First-principles data

A dilute Cr solute in HfZr2N3 [P-3m1] was studied in r2SCAN meta-GGA, where its Cr solution enthalpy equals -0.04 eV, its enthalpy of dissolution per Cr atom at saturation equals 0.49 eV and its misfit volume of Cr equals -4.1 Å^3.
A dilute Cr solute in ditungsten nitride (W2N) [P6_3/mmc] was studied in r2SCAN meta-GGA, where its Cr solution enthalpy equals -0.03 eV, its enthalpy of dissolution per Cr atom at saturation equals 0.73 eV and its misfit volume of Cr equals -2.8 Å^3.